Calculated properties

compound & system & theory & remark & result \\
\hline
scandium-doped wurtzite GaN (8.33% of cation sites) & Ga44Sc4N48 SQS (one configuration), (0001) film strained biaxially by -3%, homogeneous +P to -P or reverse switching through the layered hexagonal structure & r2SCAN+rVV10 & not checked against measurements & barrier height for polarization switching 658.1 meV per formula unit; energy difference between the reversed and initial states at fixed dopant positions -0.1 meV per formula unit \\
polar orthorhombic (Pca21) Hf0.5Zr0.5O2 with Ti on 6.25% of the cation sites & (111) film at -1% biaxial strain, one quasi-random Hf15Zr15Ti2O64 cell, uniform polarization reversal with oxygen crossing the cation planes, through Pbcm & PBEsol & not checked against measurements & barrier height for polarization switching 131.3 meV per formula unit; energy difference between the reversed and initial states at fixed dopant positions -1.0 meV per formula unit; spontaneous polarisation along c, taken as half the switched charge 66.5 μC cm⁻² \\
neodymium-doped wurtzite AlN (25% of cation sites) & cell relaxed to zero stress, single Al36Nd12N48 SQS, all units switched together via the layered hexagonal phase & HSE06 on r2SCAN+rVV10 geometries & not checked against measurements & barrier height for polarization switching 310.7 meV per formula unit \\
Sn-doped, O-deficient polar orthorhombic Pca2_1 HfO2 with Sn on 3.12% of cation sites and uncompensated vacancies on 3.12% of O sites & fully relaxed, one Hf31SnO62 SQS, uniform shift-across (SA) switching path through Pbcm, O passing through the cation planes & r2SCAN+rVV10 & not checked against measurements & barrier height for polarization switching 170.8 meV per formula unit; energy difference between the reversed and initial states at fixed dopant positions 37.6 meV per formula unit; spontaneous polarisation along c, taken as half the switched charge 69.5 μC cm⁻² \\
ZrO2:Ca (Pca2₁, 3.12% cation-site substitution, 1.56% of O sites vacant for charge balance) & (001) film, -3% biaxial strain, Zr31CaO63 SQS cell, homogeneous polarization switching with polar and spacer layers interchanged & r2SCAN+rVV10 & not checked against measurements & barrier height for polarization switching 49.7 meV per formula unit; energy difference between the reversed and initial states at fixed dopant positions 26.7 meV per formula unit; spontaneous polarisation along c, taken as half the switched charge 58.1 μC cm⁻² \\
wurtzite AlN with Gd on 16.7% of the cation sites & (0001) film at +3% biaxial strain, one quasi-random Al40Gd8N48 cell, uniform polarization reversal through the layered hexagonal structure & PBEsol & not checked against measurements & barrier height for polarization switching 214.8 meV per formula unit; energy difference between the reversed and initial states at fixed dopant positions 3.3 meV per formula unit \\
Mg-Si co-doped wurtzite AlN with 16.7% Mg and 16.7% Si on the cation sites & zero pressure, single Al32Mg8Si8N48 SQS realization, lowest switching path found with all atoms free to move independently, 48 f.u. & LDA & not checked against measurements & barrier height for polarization switching 83.4 meV per formula unit \\
Ce-substituted polar orthorhombic ZrO2 (6.25% of cation sites) with plane-by-plane dopant filling of adjacent cation planes normal to the Pca2_1 c axis & polarization flipped uniformly in a stress-free Zr30Ce2O64 cell, Pbcm route with oxygen moving to the other side of the cation planes & PBEsol & not checked against measurements & barrier height for polarization switching 132.7 meV per formula unit; energy difference between the reversed and initial states at fixed dopant positions -0.1 meV per formula unit; spontaneous polarisation along c, taken as half the switched charge 68.3 μC cm⁻² \\
polar Pca2₁ phase of Hf0.5Zr0.5O2 with 6.25 cat.% Ge & uniform switching through the tetragonal structure, (001) film, ε_biax = +1%, one quasirandom Hf15Zr15Ge2O64 cell & r2SCAN+rVV10 & not checked against measurements; the tetragonal structure is distorted & barrier height for polarization switching 29.0 meV per formula unit; energy difference between the reversed and initial states at fixed dopant positions 8.9 meV per formula unit; spontaneous polarisation along c, taken as half the switched charge 40.5 μC cm⁻² \\
Hf0.5Zr0.5O2 in space group Pca2₁ (No. 29) & uniform switching through the tetragonal structure, (001) film, ε_biax = -3%, one quasirandom Hf16Zr16O64 cell & LDA & not checked against measurements & barrier height for polarization switching 57.2 meV per formula unit; spontaneous polarisation along c, taken as half the switched charge 64.9 μC cm⁻² \\
Pca2_1 ZrO2:(Gd,Ga) with 3.12% Gd and 3.12% Ga on the cation sublattice and 1.56% charge-compensating V_O on the O sublattice & fully relaxed, one Zr30GdGaO63 SQS, uniform shift-across (SA) switching path through Pbcm, O passing through the cation planes & r²SCAN & not checked against measurements & barrier height for polarization switching 130.0 meV per formula unit; energy difference between the reversed and initial states at fixed dopant positions 4.2 meV per formula unit; spontaneous polarisation along c, taken as half the switched charge 69.2 μC cm⁻² \\
polar Pca2₁ phase of Hf0.5Zr0.5O2 with 6.25 cat.% Si & uniform switching through the tetragonal structure, (001) film, ε_biax = -3%, one quasirandom Hf15Zr15Si2O64 cell & PBEsol & not checked against measurements & barrier height for polarization switching 80.4 meV per formula unit; energy difference between the reversed and initial states at fixed dopant positions 18.0 meV per formula unit; spontaneous polarisation along c, taken as half the switched charge 57.6 μC cm⁻² \\